DFT results

| crystal | case | functional | remark | ²⁷Al isotropic hyperfine coupling constant [MHz] | axial part b of the aluminum-27 hyperfine interaction (A∥ = A_iso + 2b) [MHz] |
|---|---|---|---|---|---|
| wurtzite AlN | silicon–zirconium defect pair (Si_Al–Zr_Al), charge 0, spin 1, about C1 symmetry, nucleus: Al with 4 N at 1.87 to 1.92 Å, 2.88 Å from the atom with the most spin | DD-PBE0 on HSE06 geometries | the isotropic part lacks core polarization | 7.28 | 0.60 |